Computed values

formula, space group, case, functional, remark, result
3R-MoTe2, -, "atomically thin sheet, 1L nanosheet", rev-vdW-DF2, -, mean distance to the nearest neighbour 2.736 Å; height between the outermost atoms 3.632 Å; lattice constant a 3.544 Å
stishovite (SiO2), P42/mnm, "neutral Si vacancy, 48-atom cell, Si-rich", r2SCAN, doubtful, defect formation energy 15.41 eV
orthorhombic HfTiSi2(100) surface, "Pmn21, No. 31", thickness t = 7.4 Å, PET-OMAD-S (machine-learned potential), -, surface energy 2.08 J/m²
trigonal CdZn3O4(11-20) surface, "P3m1, No. 156", thickness t = 8.2 Å, r2SCAN, -, ionization potential 6.04 eV
Zr2CSn MAX phase, P63/mmc, "Ga substituting for Sn, 25% Ga", PBEsol, -, density of states within about 0.4 eV of the Fermi level 0.347 states/eV per atom
C14 Laves phase LuOs2, -, "substitutional Ta on the Lu site (TaLu), with 8.33% tantalum", PBEsol, -, density of states within about 0.4 eV of the Fermi level 0.911 states/eV per atom
tetragonal ScTi2TaO8, "I-4, No. 82", -, SevenNet-l3i5+D3(BJ) (machine-learned potential), -, elastic constant C11 372.1 GPa; elastic constant C12 166.9 GPa; elastic constant C13 113.8 GPa; elastic constant C33 254.6 GPa; elastic constant C44 -1.83 GPa
hexagonal SrIn2P2(11-20) surface, "P63/mmc, No. 194", thickness t = 6.1 Å, PBE, doubtful: it includes the strain energy of another functional's geometry, surface energy 0.84 J/m²